Computed values

| Formula | Symmetry | Case | Functional | Remark | Result | measured |
|---|---|---|---|---|---|---|
| high-pressure clinoenstatite (MgSiO$_3$) | - | Cl$_{\mathrm{O}}$, 8f site at (0.12, 0.27, 0.13) | r2SCAN with HSE06 band edges | further charges may be stable | (+1/-1) CTL above the VBM 5.49 eV; (+1/-1) CTL below the CBM 1.15 eV | - |
| ZnTe | F-43m | Cu on Zn's site | r2SCAN+rVV10 with HSE06 band edges | - | (0/-1) CTL above the VBM 0.31 eV; (0/-1) CTL below the CBM 2.01 eV | ZnTe (F-43m): defect level above the valence band 148 meV (for Cu, acceptor), defect level above the valence band 150 meV, or 0.15 eV (for Cu, acceptor) |
| Cu$_2$YSi$_2$ | I4/mmm | (001) surface, a half-occupied layer of Y termination above Si | r2SCAN meta-GGA | - | E$_{vac}$ − E$_F$ 3.14 eV | - |
| CaGeSiO5 | C2/c | Al on Si's site | r2SCAN with HSE06 band edges | further charges may be stable | ZPL energy for electron capture by the 0 charge state 4.31 eV; relaxation energy for electron capture in charge state 0 1.40 eV; average phonon energy for electron capture in charge state 0 64 meV; lower-bound Huang-Rhys factor for capture of an electron by the defect with charge 0 21.8; classical energy barrier to non-radiative electron capture by the defect in charge state 0 1.52 eV; emission peak energy for radiative electron capture in charge state 0 2.91 eV | - |
| ordered Sr$_{0.5}$Ca$_{0.5}$Se | R$\bar{3}$m | (10$\bar{1}$7) surface, a half-occupied layer of Ca termination above Se, from the bulk band edges | HSE06 hybrid DFT | - | ionization potential 4.91 eV | - |
| clinobarylite (Be$_2$BaSi$_2$O$_7$) | - | Ni$_{\mathrm{Be}}$, at the defect's most favorable μ limit | r2SCAN with HSE06 band edges | - | formation energy ΔE$_f$ with the Fermi level at the center of the bandgap 1.09 eV | - |
| Sn$_2$In$_2$S$_3$ | C2/c | (221) surface, a half-occupied layer of In$_4$Sn$_4$S$_2$ termination above S | r2SCAN+rVV10 | - | shift of the outer In atoms toward the vacuum, relative to the slab midplane -0.15 Å; shift of the outer Sn atoms toward the vacuum, relative to the slab midplane 0.00 Å; shift of the outer S atoms toward the vacuum, relative to the slab midplane -0.15 Å | - |
| RbZn(HSeO3)2Cl | P2/c | O vacancy, site 4g at 0.03 0.22 0.93 | HSE06 hybrid DFT | - | (+2/+1) CTL above the VBM 1.79 eV; (+2/+1) CTL below the CBM 4.11 eV; (+1/0) CTL above the VBM 2.18 eV; (+1/0) CTL below the CBM 3.72 eV | - |
| NbCuO$_3$ | P2$_1$/c | Nb$_{\mathrm{Cu}}$ | HSE06 hybrid DFT | - | (+4/+2) CTL above the VBM 1.50 eV; (+4/+2) CTL below the CBM 0.32 eV | - |
| Ag2SiTe3 | Cc | (11-1) surface, ending in Ag over Ag and Te and, on the other side, ending in Te over Te and Si | r2SCAN+rVV10 | - | average surface energy 0.39 J/m²; average of the principal surface stresses (mean of both faces, tension positive) 0.0 N/m | - |
| Fe3PtN | Pm-3m | (110) surface, ending in half a plane of Fe over FePtN | r2SCAN meta-GGA | - | shift of the outer Fe atoms toward the vacuum, relative to the slab midplane -0.35 Å | - |
| NASICON-type SrZr$_4$P$_6$O$_{24}$ | - | v$_{\mathrm{Sr}}$ | r2SCAN with HSE06 band edges | further charges may be stable | PL FWHM (300 K, electron capture, initial charge -1) 0.86 eV | - |